Within r2SCAN+rVV10, NaCl-type cesium iodide is found to have an energy of formation of -1.76 eV/atom. Experiment gives CsI (Pm-3m) a formation enthalpy of -337 kJ/mol (298 K).
Within r²SCAN, PbNbS2 in P-6m2 is found to have an energy of formation of -0.99 eV/atom.
Within r²SCAN, the Sr-Mg-Cd compound SrMgCd₃ in I-4m2 is found to have an energy of formation of -0.26 eV/atom.
TlTaBr₅Cl₃ in P1 was studied in r²SCAN, where its energy of formation equals -1.04 eV/atom.
Within GGA-PBEsol, the Pd-Tl compound PdTl₂ in I4/mcm is found to have an energy of formation of -0.17 eV/atom.
Within r²SCAN, UNi₂B₂ (uranium nickel boride) in I4/mmm is found to have an energy of formation of -0.32 eV/atom.
KNaRhH₅ (potassium sodium rhodium hydride) in Pmmm was studied in r²SCAN, where its energy of formation equals -0.34 eV/atom.
Cu₄ZrTe₄ (copper zirconium telluride) in P-43m was studied in r2SCAN+rVV10, where its energy of formation equals -0.34 eV/atom.